DFT results

Task: estimate the PBEsol on HSE06 geometries result for Fe_i in germanium (at the measured lattice, charge +1, spin 3/2, about C3v symmetry, nucleus: Ge with 4 Ge at 2.44 to 2.45 Å, 4.73 Å from the atom with the most spin, mean of 3 alike).
Answer: net spin on the atom (in its Voronoi cell) 0.006 electrons

Q: What does DD-PBE0 on HSE06 geometries give for Si on C's site next to vanadium (V, which isn't a vacancy) on Si's site in 4H-SiC (space group P63mc) (4H polytype, charge -1, spin 1, on the quasi-cubic site of C and the quasi-cubic site of Si, about C3v symmetry, nucleus: Si with 4 C at 1.83 to 1.94 Å and 1 V at 2.64 Å, 2.64 Å from the atom with the most spin, mean of 3 alike)?
A: The net spin on the atom (in its Voronoi cell) is 0.028 electrons.

Task: estimate the r2SCAN on HSE06 geometries result for Sc on Hf's site next to Ta on Hf's site in HfO2 (space group Pca21) (charge -1, spin 1/2, about C1 symmetry, nucleus: Ta with 7 O at 1.98 to 2.33 Å, part of the defect and with the most spin) (remark: the electron may be partly the host's own).
Answer: net spin on the atom (in its Voronoi cell) 0.681 electrons

Task: estimate the r2SCAN on HSE06 geometries result for In on Si's site next to Se on Si's site in diamond cubic Si (space group Fd-3m) (charge 0, spin 1/2, about C3v symmetry, nucleus: Se with 3 Si at 2.48 Å and 1 In at 2.74 Å, part of the defect, 2.48 Å from the atom with the most spin) (remark: probably depends on the cell's size).
Answer: net spin on the atom (in its Voronoi cell) 0.028 electrons

Q: What does r2SCAN on HSE06 geometries give for the (Al_Hf + Ta_Hf) complex in ordered Hf0.5Zr0.5O2 (space group Pc) (polar orthorhombic phase, Hf and Zr in alternate (001) planes, charge +1, spin 1/2, about C1 symmetry, nucleus: Hf with 7 O at 2.02 to 2.47 Å, 2.47 Å from the atom with the most spin)?
A: The net spin on the atom (in its Voronoi cell) is -0.006 electrons.

Q: What does HSE06 give for Ti_Y in cubic yttrium oxide (charge 0, spin 1/2, on the Y site with 6 O at a mean 2.28 Å, about S6 symmetry, nucleus: Ti with 6 O at 2.14 to 2.16 Å, part of the defect and with the most spin)?
A: The net spin on the atom (in its Voronoi cell) is 0.920 electrons, the net s spin on the atom (in its PAW sphere) is 0.008 electrons, the net p spin on the atom (in its PAW sphere) is 0.006 electrons and the net d spin on the atom (in its PAW sphere) is 0.864 electrons.

Task: estimate the r2SCAN on HSE06 geometries result for H_i in indium phosphide (charge 0, spin 1/2, about C3v symmetry, nucleus: In with 3 P at 2.58 Å, with the most spin) (remark: this charge is never the stable one).
Answer: net spin on the atom (in its Voronoi cell) 0.347 electrons

Q: What does PBEsol on HSE06 geometries give for the (Si_Zr + Sr_Zr) complex in monoclinic zirconia (space group P2_1/c) (charge -1, spin 1/2, about C1 symmetry, nucleus: Zr with 7 O at 2.07 to 2.28 Å, 2.17 Å from the atom with the most spin) (remark: this charge is never the stable one)?
A: The net spin on the atom (in its Voronoi cell) is 0.001 electrons.